Calculated properties

MgSnF6 (magnesium hexafluorostannate) (R-3) was studied in r2SCAN+rVV10, where its D_calc equals 4.22 g/cm^3, its energy above the convex hull of competing phases equals -87 meV per atom and its E_coh equals 4.51 eV per atom.
ZnGaAsS (Pmm2) was studied in r2SCAN, where its D_calc equals 4.75 g/cm^3 and its E_coh equals 3.23 eV per atom.
ordered Hg0.5Cd0.25Zn0.25Te (I-4) was studied in r2SCAN+rVV10, where its D_calc equals 6.88 g/cm^3, its energy above the convex hull of competing phases equals 7 meV per atom and its E_coh equals 2.15 eV per atom.
Within r2SCAN+U, Ca7Cu8NiO16 (Amm2) is found to have a D_calc of 4.93 g/cm^3 and an energy above the convex hull of competing phases of 56 meV per atom.